Simulation summary

underdense amorphous InGaZnO4 of density 5.53 g/cm³, O atom (bonded to 3 In and 1 Ga; 3.63 Å from the defect) at an O vacancy (charge +2; the missing O was bonded to 3 In and 1 Ga; nearest metals Ga at 2.1 Å, In at 2.3 Å, In at 2.6 Å, In at 2.6 Å and Ga at 3.3 Å); HSE06 on r2SCAN geometries (remark: such values missed their lab check; a learned potential made the glass; includes a lasting rearrangement of the glass); quadrupole coupling C_Q of ¹⁷O 1.68 MHz